Computed values

[r²SCAN molecular dynamics] surface-fluorinated monoclinic HfO2(-111) (F areal density 18.3 nm⁻²), one impact of a neutral 25 eV Ar atom, incident at 55° from the normal, on a line that passes 1.61 Å from F 1.2 Å above the top and 1.79 Å from F 0.3 Å above the top, slab at 0 K (remark: not checked against measurements; one trajectory, not a mean): number of the slab's bonds left broken (between the atoms that remain, after relaxing) = 1, number of new bonds in the slab (between the atoms that remain, after relaxing) = 0.00
[r²SCAN molecular dynamics] initially adsorbate-free p(2×2) asymmetric-dimer Si(100) slab with Cl added at an areal density of 13.5 nm⁻², one impact of a neutral 25 eV Ar atom, incidence along the surface normal, lateral distance 1.76 Å to the Cl atom 2.7 Å below the top and 1.50 Å to the Si atom 7.7 Å below the top, slab temperature 0 K (remark: not checked against measurements; a longer run might end differently; one trajectory, not a mean): number of the slab's bonds left broken = 0.00
[r²SCAN molecular dynamics] clean GaN(10-10), one impact of a neutral 15 eV Ar atom, 0 K slab, normal-incidence trajectory whose line lies 1.79 Å from N at the top and 1.80 Å from Ga 0.3 Å under the top (remark: not checked against measurements; one trajectory, not a mean): number of the slab's bonds left broken = 0.00
[r²SCAN molecular dynamics] α-cristobalite SiO2(101) with 4.9 single silanols per nm², after adding 2.5 HF per nm², one impact of a neutral 50 eV Ar atom, incidence along the surface normal, lateral distance 1.30 Å to the O atom 1.1 Å below the top and 0.26 Å to the Si atom 2.1 Å below the top, slab temperature 0 K (remark: not checked against measurements; a longer run might end differently; one trajectory, not a mean): number of the slab's bonds left broken (between the atoms that remain, after relaxing) = 1, number of new bonds in the slab (between the atoms that remain, after relaxing) = 1